Within r2SCAN, MnNi₃Na₄O₈ (space group R3̄m, #166) (remark: the magnetic order is undecided) is found to have a net spin moment of 0.06 μ_B/atom.
V₂C (space group P3̄m1, #164) was studied in r2SCAN, where its net spin moment equals 0.00 μ_B/atom.
Mg4Ni6SiP (space group R-3m) was studied in r2SCAN, where its net spin moment equals 0.00 μ_B/atom.
Ag₂BaGe₂ (space group I4/mmm, #139) was studied in r2SCAN, where its net spin moment equals 0.00 μ_B/atom.
Within PBE, WLa₂O₆ (space group P3̄m1, #164) is found to have a net spin moment of 0.00 μ_B/atom.
Within r²SCAN+U, Bi4NiCoO8 (space group P4cc) is found to have a net spin moment of 0.00 μ_B/atom.
ordered Hf₀.₅Ti₀.₅N (space group P4/nmm, #129) was studied in r2SCAN, where its net spin moment equals 0.00 μ_B/atom.
Li3CoCr3O8 (space group R-3m) was studied in r²SCAN+U (remark: the magnetic order is undecided), where its net spin moment equals 0.00 μ_B/atom.
Within r²SCAN+rVV10, KCaAu2Sb2 (space group P-3m1) is found to have a net spin moment of 0.00 μ_B/atom.
Within r²SCAN+U+rVV10, KMn₂O₄H (space group P1̄, #2) is found to have a net spin moment of 0.00 μ_B/atom.
Within PBE, Ta₅B₄C₂ (space group Immm, #71) is found to have a net spin moment of 0.00 μ_B/atom.
ThSrO₃ (space group Pnma, #62) was studied in r2SCAN, where its net spin moment equals 0.00 μ_B/atom.
Within HSEsol, RbSn2Cl5 (space group I4/mcm) is found to have a net spin moment of 0.00 μ_B/atom.
Within r2SCAN, Cu₂CsH₃ (space group Cmcm, #63) is found to have a net spin moment of 0.00 μ_B/atom.
TlLa₃C (space group Pm3̄m, #221) was studied in r2SCAN, where its net spin moment equals 0.00 μ_B/atom.
Al₂NiCo₂Fe (space group P3̄m1, #164) was studied in r2SCAN, where its net spin moment equals 1.00 μ_B/atom.
Within r²SCAN+rVV10, SnBr2 (space group Pbcn) is found to have a net spin moment of 0.00 μ_B/atom.
Co₃F₈ (space group P1̄, #2) was studied in r²SCAN+U, where its net spin moment equals 0.27 μ_B/atom.
Within PBE, double perovskite WMnBa₂O₆ is found to have a net spin moment of 0.00 μ_B/atom.
NbSn₂ScO₆ (space group Imm2, #44) was studied in PBEsol, where its net spin moment equals 0.00 μ_B/atom.
Within PBE, TaFeSr₂O₆ (space group I4/m, #87) is found to have a net spin moment of 0.00 μ_B/atom.
Within rev-vdW-DF2, AsF3 (space group R3m) is found to have a net spin moment of 0.00 μ_B/atom.
Within PBE, CaCr2O4 (space group Fd-3m) is found to have a net spin moment of 0.00 μ_B/atom.
LiBF₄ (space group Cmcm, #63) was studied in r²SCAN0, where its net spin moment equals 0.00 μ_B/atom.
Mg2(BH4)F3 (space group R-3) was studied in r²SCAN+rVV10, where its net spin moment equals 0.00 μ_B/atom.
Within r2SCAN, Be₄SiN₄ (space group P4̄m2, #115) is found to have a net spin moment of 0.00 μ_B/atom.
NaTlF4 (space group I41/amd) was studied in optB86b-vdW, where its net spin moment equals 0.00 μ_B/atom.
Within r2SCAN, Ni₈MgLaB₂ (space group P6/mmm, #191) is found to have a net spin moment of 0.00 μ_B/atom.
Within r2SCAN, CoFeMnB (space group F4̄3m, #216) is found to have a net spin moment of 0.00 μ_B/atom.
MgC₂O₄ (space group P2₁/c, #14) was studied in r²SCAN+rVV10, where its net spin moment equals 0.00 μ_B/atom.
Within r2SCAN, ordered Ga₀.₅Al₁.₅O₃ (space group Pmn2₁, #31) is found to have a net spin moment of 0.00 μ_B/atom.
Within r²SCAN+U, Al₂VO₈P (space group P3₁21, #152) is found to have a net spin moment of 0.00 μ_B/atom.